Simulation summary

Mo₃Mg (space group #223) | PBEsol | formation energy per atom: 0.27 eV/atom
ScPdNS (space group #123) | PBEsol | formation energy per atom: -0.84 eV/atom
CrGa (space group #129) | RPA@r²SCAN | formation energy per atom: -0.02 eV/atom
Mo4CuPt2Ni (space group Amm2) | MACE-MPA-0 (machine-learned potential) | formation energy per atom: -0.06 eV/atom
Zn₂SnAs₃ (space group #8) | MACE-MPA-0 (machine-learned potential) | formation energy per atom: -0.15 eV/atom
RbNbO3 (space group R3m) | RPA@r²SCAN | formation energy per atom: -2.64 eV/atom
CsAgF₆ (space group #148) | PET-MAD-S 1.6 (machine-learned potential) | formation energy per atom: -1.49 eV/atom
In₂Ga₂P₂AsSb (space group #5) | PBEsol+D3 (remark: doubtful: it includes the strain energy of another functional's geometry) | formation energy per atom: -0.21 eV/atom
Hf₃Pt (space group #223) | LAK | formation energy per atom: -0.52 eV/atom
Be₂PbS₃ (space group #164) | PBEsol | formation energy per atom: -0.48 eV/atom
Ga₂Al₂B₃P₇ (space group #160) | r2SCAN | formation energy per atom: -0.31 eV/atom
NbRh₂Co (space group #123) | PBEsol | formation energy per atom: -0.41 eV/atom
TiCoNiCu (space group #47) | HSE06 | formation energy per atom: -0.08 eV/atom
PbHg₂ZnS₄ (space group #160) | PBEsol | formation energy per atom: -0.33 eV/atom
VSn₂ (space group #181) | SevenNet-l3i5 (machine-learned potential) | formation energy per atom: 0.23 eV/atom
Au2ScInS4 (space group P2221) | LDA (remark: doubtful: it includes the strain energy of another functional's geometry) | formation energy per atom: -0.67 eV/atom